First-principles data

AFQMC run on NaTlS (space group P3m1) finished: cohesive energy = 2.921 eV/atom
DFT-LDA run on RbNaZn2P2 (space group P4mm) finished: formation energy = -0.41 eV per atom
r2SCAN meta-GGA run on MgMoO4 (space group Cmcm) finished: transverse speed of sound in a polycrystal = 3.375 km/s, elastic Debye temperature = 472.8 K
AM05 run on cubic TiIrBi (space group F-43m) finished: electron effective mass = 0.16 electron masses
PBEsol+D3(BJ) run on monoclinic Sr6As3I2Cl (space group C2/m) (remark: doubtful: it includes the strain energy of another functional's geometry) finished: energy of mixing from Sr2AsCl and Sr2AsI in the R-3m structure = 15.55 meV/atom
r2SCAN-L run on cubic WC (space group Fm-3m) finished: density of states within about 0.2 eV of the Fermi level = 0.547 states/eV per atom
r2SCAN+D3(BJ)-ATM run on rhombohedral Hf3Ge3N8 (space group R-3m), +3% biaxial strain in the (11-20) plane finished: theoretical smallest direct gap = 1.841 eV
HSE06 hybrid DFT run on orthorhombic TiPTe (space group Immm) finished: lowest optical phonon at the zone centre (negative if imaginary) = 129.6 cm⁻¹
DFT (PBEsol) run on rhombohedral MgRhF6 (space group R-3) finished: lowest optical phonon at the zone centre (negative if imaginary) = 112.8 cm⁻¹
r2SCAN+D3(BJ) run on Ti2CuAl3 (space group R-3m), +1.5% biaxial strain in the (11-20) plane finished: volume = 15.2 Å³ per atom
WC run on monoclinic PbCd4Te2Se3 (space group Cm) (remark: doubtful: it includes the strain energy of another functional's geometry) finished: formation energy = -0.41 eV per atom
rSCAN run on ScAuS2 (space group P3m1) (remark: doubtful: it includes the strain energy of another functional's geometry) finished: energy relative to the R-3m structure = 145.3 meV/atom
DFT (PBEsol) run on rhombohedral Rb3AuC4N4 (space group R3c) finished: mean electronic relative permittivity = 2.661, long-wavelength refractive index (mean over directions) = 1.631, birefringence (extraordinary less ordinary index) = -0.005
N12 run on HfMoWC2 (space group R3m) finished: volume = 12.2 Å³ per atom
DFT (PBEsol) run on Au (space group Fm-3m) finished: phonon-limited resistivity at 300 K = 2.4 μΩ cm; vs measured: resistivity 2.2 μΩ cm (fcc, 300 K)
mTASK run on monoclinic FePO (space group P21/c) finished: magnetic moment = 0.33 μB per atom
r2SCAN meta-GGA run on tetragonal FrLiHgS2 (space group I-4m2), +0.75% shear strain between [110] and [001] finished: mean distance to the nearest neighbour = 2.808 Å, shortest distance from Hg to its first shell of neighbours = 2.581 Å, longest distance from Hg to its first shell of neighbours = 2.581 Å
PET-OMat-S (machine-learned potential) run on ScZrAg4 (space group P4/mmm) finished: volume = 19.1 Å³ per atom
DFT (PBEsol) run on tetragonal Sr2PdAgN (space group P4/mmm) finished: elastic constant C33 = 195.2 GPa, elastic constant C44 = 26.15 GPa, Drude plasma energy (in the basal plane) = 2.544 eV, Drude plasma energy (along c) = 4.242 eV, resistivity times mean free path, ρλ (mean over directions) = 24.77 10⁻¹⁶ Ω m², resistivity times mean free path, ρλ (in the basal plane) = 40.82 10⁻¹⁶ Ω m²
PET-MAD-S 1.6 (machine-learned potential) run on trigonal Li3Ag2HgAt6 (space group P31m) finished: shear modulus (Hill average) = 1.61 GPa, Young's modulus (Hill average) = 4.69 GPa, elastic constant C11 = 20.07 GPa, elastic constant C12 = 18.41 GPa, elastic constant C13 = 15.85 GPa, elastic constant C33 = 22.41 GPa
PET-MAD-S 1.6 (machine-learned potential) run on monoclinic GaAl2B2N5 (space group Cm) finished: formation energy = -1.06 eV per atom
rVV10 run on rhombohedral LuH2Cl (space group R-3m) finished: hole mass (harmonic mean over directions) = 0.237 m_e, shear modulus (Hill average) = 26.25 GPa, Young's modulus (Hill average) = 65.87 GPa, elastic constant C11 = 144.2 GPa, elastic constant C12 = 40.51 GPa
DFT-LDA run on 1T-GeI2, -0.75% biaxial strain in the (0001) plane finished: energy relative to the unstrained cell = 0.710 meV/atom, mean in-plane stress, positive in tension = -0.418 GPa
DFT-LDA run on monoclinic Hf3N4 (space group C2/m), -2.25% biaxial strain in the (001) plane finished: energy relative to the unstrained cell = 18.09 meV/atom, mean in-plane stress, positive in tension = -10.46 GPa